Simulation summary

compound & space group & system & functional & remark & result \\
\hline
hafnium oxide HfO2 & No. 29 & nearest-neighbor Y(Hf)–C(O) pair, charge -1, at a 4-fold site of O, C1 symmetry, local vibrational mode: the only one, an asymmetric Hf-C-Hf stretch & RPBE at r2SCAN's lattice & its lab check passed, but had no case like this & harmonic wavenumber ν̃ 851 1/cm \\
Pd2Si & P-62m & Mn migration by the vacancy mechanism, on Pd's site, paired with a vacancy of Pd, rich limits set by the pure elements or spontaneous vacancies, ignoring other compounds & optB86b-vdW on r2SCAN geometries & the same calculation in r2SCAN missed its lab check; diffusion in real samples may be far faster & activation energy of diffusion with equilibrium vacancies, Pd-rich 2.78 eV; activation energy of diffusion with equilibrium vacancies, Si-rich 1.77 eV \\
an As vacancy near the interface of pseudomorphic In0.5Al0.5As on In0.5Ga0.5As(001) & - & 8.1 Å into the In0.5Al0.5As from interface 2, at a site bonded to 2 Al + 2 In, Fermi level at the VBM of In0.5Ga0.5As, against grey As & r2SCAN & one site in one model; not checked against measurements & E^f (q = +1) 2.80 eV; E^f (q = 0) 3.38 eV; E^f (q = -1) 3.86 eV \\
amorphous indium-gallium oxide (3:1 In:Ga) & - & hydroxyl's O at interstitial H (charge -1; with two electrons trapped on metals) & LAK on r2SCAN geometries & such values missed their lab check; a learned potential made the glass; most sites may ionize in a larger cell; some sites aren't minima in HSE06; some sites include a lasting rearrangement of the glass; most sites are probably less stable than at charge +1 & ¹⁷O C_Q magnitude (mean of 32 sites) 5.57 MHz; minimum magnitude of the ¹⁷O quadrupolar coupling constant C_Q over 32 sites 1.40 MHz; max abs(C_Q) of ¹⁷O over 32 sites 7.72 MHz; spread (1 s.d.) in the absolute value of the nuclear quadrupole coupling constant C_Q of ¹⁷O among 32 sites 1.30 MHz; mean magnitude of the nuclear quadrupole coupling constant C_Q of ¹⁷O over the 13 sites bonded to 2 In 6.15 MHz; mean absolute ¹⁷O NQCC (C_Q) for the 5 sites with a first coordination shell of 2 In and 1 Ga 5.99 MHz \\